First-principles data

PBE run on Ce₂O₆Zr (Immm), under biaxial strain of +0.5% in the (100) plane (remark: doubtful) finished: harmonic average of the effective mass of holes over crystal directions = 1.591 mₑ
PET-OMat-S (machine-learned potential) run on TlAlPAs (R3m) finished: bulk modulus B = 56 GPa
PET-OMAD-S (machine-learned potential) run on C₄MoSi₂W (P3m1), under biaxial strain of +0.5% in the (0001) plane finished: E_strain = 0.664 meV/atom, ⟨σ∥⟩ (tension positive) = 1.867 GPa
rigid-ion Morse (force field) run on Ba2TiSnO6 (P4/mmm), +2.4% biaxial strain in the (001) plane, other dimensions held finished: E_strain = 15.81 meV/atom, ⟨σ∥⟩ (tension positive) = 7.351 GPa
PBEsol run on HfO₆SnSrTi (Pmm2) finished: calculated lowest direct bandgap = 2.581 eV
LDA run on IrO₄Ti (Cmmm) finished: volume per atom = 10.3 Å³ per atom
PBE run on YAl3O6 (Cm), on the lattice of ScAl3O6 finished: avg. NN distance rNN = 1.867 Å, average distance from the Y site to its 4 nearest neighbors = 2.083 Å
PBEsol run on CNTi₂ (P4/mmm), -0.8% [100] uniaxial strain finished: volume per atom = 9.5 Å³ per atom